| Crystal | Symmetry | Theory | Remark | Result |
|---|---|---|---|---|
| MS2-lithium monoboride | - | r2SCAN | - | mass density 1.29 g cm⁻³; ΔE vs. competing phases 41 meV/atom; cohesive energy 4.08 eV atom⁻¹; DOS at the Fermi level 0.15 per eV per atom |
| Mg2HfO4 | Imma | r2SCAN+U | - | mass density 5.90 g cm⁻³; ΔE vs. competing phases 66 meV/atom |
| Na5Co3Mn2O10 | C2/m | r2SCAN+U | the magnetic order is undecided | largest atom-resolved magnetic moment 2.97 μ_B; μ<sub>0M</sub> 0.00 T; lowest energy among non-FM spin configurations, referenced to FM -19 meV per magnetic atom |
| Mn<sub>2</sub>Sr<sub>3</sub>Sb<sub>2</sub>Te<sub>2</sub> | P-3m1 | r2SCAN | - | formation energy from the elements -1.25 eV atom⁻¹ |
| intermetallic CsRbAu<sub>2</sub> | I4<sub>1</sub>/amd | PBE | - | mass density 5.26 g cm⁻³; ΔE vs. competing phases 33 meV/atom; cohesive energy 2.18 eV atom⁻¹ |
| lithium manganese oxide Li<sub>3</sub>Mn<sub>4</sub>O<sub>8</sub> | P2 | r2SCAN+U | - | largest atom-resolved magnetic moment 3.37 μ_B; μ<sub>0M</sub> 1.24 T; absolute spin polarisation at the Fermi level 100 %; lowest energy among non-FM spin configurations, referenced to FM 17 meV per magnetic atom |
| MgCoH7 | C2/c | PBEsol | - | cell volume per atom 8.5 Å³/atom |
| potassium erbium sulfide KErS<sub>2</sub> | R-3m | r2SCAN+rVV10 | - | mass density 4.52 g cm⁻³; ΔE vs. competing phases -131 meV/atom |
| sodium uranium fluoride (Na2UF8) | I4/mmm | r2SCAN | - | net magnetic moment μ 0.00 Bohr magnetons per atom |
| glaserite-type K3Na(SeO4)2 | P-3m1 | HSE06 | - | theoretical minimum direct energy gap 6.00 eV; mass density 3.10 g cm⁻³; ΔE vs. competing phases -1 meV/atom |
| barium lanthanum silver oxide Ba<sub>2</sub>La<sub>2</sub>Ag<sub>3</sub>O<sub>8</sub> | I4/mmm | r2SCAN | - | weight fraction released as O<sub>2</sub> in the first step 1.6 % |
| barium strontium sulfide BaSr<sub>3</sub>S<sub>4</sub> | I4/mmm | r2SCAN | - | formation energy from the elements -2.43 eV atom⁻¹ |
| SbOF | P212121 | r2SCAN | - | ΔE vs. competing phases 27 meV/atom |
| bismuth hafnium sulfide Bi<sub>2</sub>Hf<sub>5</sub>S<sub>13</sub> | P2/m | r2SCAN+rVV10 | - | net magnetic moment μ 0.00 Bohr magnetons per atom |
| rubidium lithium tantalum oxide Rb<sub>2</sub>LiTaO<sub>4</sub> | P2/c | r2SCAN+rVV10 | - | mass density 6.15 g cm⁻³; ΔE vs. competing phases 121 meV/atom; cohesive energy 5.30 eV atom⁻¹ |
| Pt<sub>4</sub>Se<sub>3</sub>Cl<sub>2</sub> | Pmmm | HSE06 | - | theoretical band gap 1.18 eV |